First-principles data

When SrPt4Ga2 (P42/mnm) is calculated with r²SCAN, the states at the Fermi level per eV per atom of its element (Sr 4d) is 0.27, the states at the Fermi level per eV per atom of its element (Pt 5d) is 0.33, the states at the Fermi level per eV per atom of its element (Ga 4s) is 0.10 and the states at the Fermi level per eV per atom of its element (Ga 4p) is 0.27. When Hf₃CP (Cmcm) is calculated with r²SCAN, the states at the Fermi level per eV per atom of its element (Hf 5d) is 0.48, the states at the Fermi level per eV per atom of its element (C 2p) is 0.077 and the states at the Fermi level per eV per atom of its element (P 3p) is 0.060. When V₃Mo₂Mn (Cmmm) is calculated with r²SCAN, the states at the Fermi level per eV per atom of its element (V 3d) is 0.43, the states at the Fermi level per eV per atom of its element (Mo 4d) is 0.31 and the states at the Fermi level per eV per atom of its element (Mn 3d) is 0.40. When Ta₂Co (I4/mcm) is calculated with r²SCAN, the states at the Fermi level per eV per atom of its element (Ta 5d) is 0.77 and the states at the Fermi level per eV per atom of its element (Co 3d) is 0.53. We ran r²SCAN on CaTaIr (P4/nmm) and found that its states at the Fermi level per eV per atom of its element (Ca 3d) is 0.36, its states at the Fermi level per eV per atom of its element (Ta 5d) is 0.68 and its states at the Fermi level per eV per atom of its element (Ir 5d) is 0.22. We ran r²SCAN on Ba5Mg4In4 (I4/m) and found that its states at the Fermi level per eV per atom of its element (Ba 5d) is 0.80, its states at the Fermi level per eV per atom of its element (In 5s) is 0.020 and its states at the Fermi level per eV per atom of its element (In 5p) is 1.16. When Y2VMoSi2C (Cm) is calculated with r²SCAN, the states at the Fermi level per eV per atom of its element (Y 4d) is 0.51, the states at the Fermi level per eV per atom of its element (V 3d) is 0.83, the states at the Fermi level per eV per atom of its element (Mo 4d) is 0.55, the states at the Fermi level per eV per atom of its element (Si 3p) is 0.093 and the states at the Fermi level per eV per atom of its element (C 2p) is 0.075. We ran r²SCAN on AgAu₅Si (P4/mmm) and found that its states at the Fermi level per eV per atom of its element (Ag 4d) is 0.056, its states at the Fermi level per eV per atom of its element (Au 5d) is 0.097 and its states at the Fermi level per eV per atom of its element (Si 3p) is 0.44. When ZrInBi (P4/nmm) is calculated with r²SCAN+rVV10, the states at the Fermi level per eV per atom of its element (Zr 4d) is 0.60, the states at the Fermi level per eV per atom of its element (In 5s) is 0.089, the states at the Fermi level per eV per atom of its element (In 5p) is 0.36, the states at the Fermi level per eV per atom of its element (Bi 6s) is 0.039 and the states at the Fermi level per eV per atom of its element (Bi 6p) is 0.15. When Ba₃AcMn₂O₈ (Amm2) is calculated with r²SCAN+U, the states at the Fermi level per eV per atom of its element (Ba 5d) is 0.002, the states at the Fermi level per eV per atom of its element (Mn 3d) is 0.13, the states at the Fermi level per eV per atom of its element (Ac 6d) is 0.003, the states at the Fermi level per eV per atom of its element (Ac 5f) is 0.001 and the states at the Fermi level per eV per atom of its element (O 2p) is 0.030. We ran r²SCAN on La2Y3Mg2 (Cmmm) and found that its states at the Fermi level per eV per atom of its element (La 5d) is 1.24, its states at the Fermi level per eV per atom of its element (La 4f) is 0.11 and its states at the Fermi level per eV per atom of its element (Y 4d) is 0.87. We ran r²SCAN on zirconium digermanide (ZrGe₂) (Cmcm) and found that its states at the Fermi level per eV per atom of its element (Zr 4d) is 0.39, its states at the Fermi level per eV per atom of its element (Ge 4s) is 0.047 and its states at the Fermi level per eV per atom of its element (Ge 4p) is 0.13. When MnPt₅Ag₂ (I4/mmm) is calculated with r²SCAN, the states at the Fermi level per eV per atom of its element (Mn 3d) is 0.21, the states at the Fermi level per eV per atom of its element (Pt 5d) is 0.71 and the states at the Fermi level per eV per atom of its element (Ag 4d) is 0.092. We ran r²SCAN on LiCu₂Se₂ (P3̄m1) and found that its states at the Fermi level per eV per atom of its element (Cu 3d) is 0.66 and its states at the Fermi level per eV per atom of its element (Se 4p) is 0.91. We ran r²SCAN on Ag₃RuO₃F₃ (R3) and found that its states at the Fermi level per eV per atom of its element (Ag 4d) is 0.27, its states at the Fermi level per eV per atom of its element (Ru 4d) is 1.16, its states at the Fermi level per eV per atom of its element (O 2p) is 0.55 and its states at the Fermi level per eV per atom of its element (F 2p) is 0.052. We ran r²SCAN on Ni₂PdGa₂ (P4/mbm) and found that its states at the Fermi level per eV per atom of its element (Ni 3d) is 0.64, its states at the Fermi level per eV per atom of its element (Pd 4d) is 0.25, its states at the Fermi level per eV per atom of its element (Ga 4s) is 0.035 and its states at the Fermi level per eV per atom of its element (Ga 4p) is 0.31.